- MnMo2S4 (space group C2/m): DFT-r2SCAN magnitude of e²qQ/h at the Mo site 1.38 MHz, maximum molybdenum nuclear quadrupole resonance (NQR) frequency 0.395 MHz
- Zn3MnO4 (space group Pmn21): r2SCAN+U shifted to the HSE06 gap refractive index in the long-wavelength limit 1.98, high-frequency dielectric constant 3.93, n at 589 nm 2.07, birefringence in the long-wavelength limit 0.004, Δn at 589 nm 0.109, absorption threshold for vertical transitions at α = 1 μm⁻¹ 1.68 eV
- Mg8IrPd2 (space group Immm): DFT-r2SCAN average Bader charge of Mg 1.47 e, average Bader charge of Ir -4.92 e, average Bader charge of Pd -3.43 e
- Co3Al4 (space group R-3m): DFT-r2SCAN ρλ product along the least favorable axis 19.7 ×10⁻¹⁶ Ω m², spin polarization of the current 81 %
- RbOsOCl4 (space group C2/m): r2SCAN+rVV10 electron effective mass along a direction 4° from [10−1] 3.9 m_e, electron effective mass along a direction 23° from [101] 8.2 m_e, electron effective mass along b 28 m_e
- Ba2In6Sn (space group P-3m1): DFT-r2SCAN Fermi-level DOS including spin-orbit effects 0.41 per eV per atom
- Y2Al3Sn (space group Pmm2): DFT-r2SCAN free-carrier plasma frequency 3.76 eV, √⟨v_F²⟩ 5.59 ×10⁵ m/s, product of electrical resistivity ρ and carrier mean free path λ 21.1 ×10⁻¹⁶ Ω m², smallest intraband plasma frequency 3.10 eV, maximum plasma frequency 4.22 eV, ρλ along the most favorable axis 17.2 ×10⁻¹⁶ Ω m²
- Ti3InB (space group Pm-3m): DFT-r2SCAN N(EF) 0.29 per eV per atom
- Ba4LaCrTi4O15 (space group Cmmm): DFT-HSE06 size of the largest magnetic moment inside any chromium atomic sphere 2.41 μB
- PbMnO3 (space group P2/c): r2SCAN+U+rVV10 Pb 6s electron count per atom (filled states) 1.7, occupied Pb 6s band center relative to the Fermi level -5.91 eV, Pb 6p electron count per atom (filled states) 1.1, occupied Pb 6p band center relative to the Fermi level -2.80 eV, Mn 3d electron count per atom (filled states) 4.8, occupied Mn 3d band center relative to the Fermi level -5.43 eV
- Li5(PO4)F2 (space group Amm2): DFT-r2SCAN V/N 9 Å^3/atom
- C9H19BN4O5 (space group Cc): r2SCAN+rVV10 V/N 8 Å^3/atom
- LiInCl2 (space group Ima2): r2SCAN+rVV10 E above hull 34 meV/atom, crystal binding energy relative to isolated atoms 3.26 eV/atom, density ρ 3.19 g cm⁻³
- LaAuZnAs2 (space group P3m1): DFT-r2SCAN V/N 23 Å^3/atom
- C9H7BrO2 (space group P1): r2SCAN+rVV10 shifted to the HSE06 gap index of refraction for a-polarized light (589 nm) 1.70, n (λ = 589 nm, E at 45° to b) 1.79, refractive index at 589 nm at 40° to the c axis 2.07
- La2MnPt9 (space group P4/mmm): DFT-r2SCAN Fermi-level DOS including spin-orbit effects 0.73 per eV per atom, SOC-corrected cohesive energy 5.44 eV/atom